Calculated properties

We ran r2SCAN+rVV10 on Na₃LuI₆ in C2, #5 and found that its enthalpy of formation is -1.49 eV atom⁻¹.

When K₂O in P6₃/mmc, #194 is calculated with HSE06+D3, the enthalpy of formation is -1.09 eV atom⁻¹. Experimentally, K2O (anti-fluorite, Fm-3m) has a formation enthalpy of -86.4 kcal/mol (298 K).

We ran r2SCAN on LiAlF₄ in P4/mmm, #123 and found that its enthalpy of formation is -3.48 eV atom⁻¹.

When K2Na6Ni3Ga4 in P-3m1 is calculated with r2SCAN+rVV10, the enthalpy of formation is -0.14 eV atom⁻¹.

We ran r2SCAN+rVV10 on KHg(CN)₂I in Cmcm, #63 and found that its enthalpy of formation is -0.13 eV atom⁻¹.

When AlB2-type YSi₂ (NM calculation) is calculated with r2SCAN, the enthalpy of formation is -0.55 eV atom⁻¹.

We ran r2SCAN on LiBeBN2 in Pc and found that its enthalpy of formation is -1.11 eV atom⁻¹.

When Rb₂Se₅ in C2/m, #12 is calculated with r2SCAN+rVV10, the enthalpy of formation is -0.71 eV atom⁻¹.

We ran r2SCAN+rVV10 on Sc₃CuC in Pm-3m, #221 and found that its enthalpy of formation is -0.35 eV atom⁻¹.

We ran r2SCAN on NbNiSi in Pnma, #62 and found that its enthalpy of formation is -0.76 eV atom⁻¹.

We ran r2SCAN+rVV10 on RbCdScSe₃ in Cmcm, #63 and found that its enthalpy of formation is -1.44 eV atom⁻¹.

When Ti3Os in Fm-3m is calculated with r2SCAN, the enthalpy of formation is -0.42 eV atom⁻¹.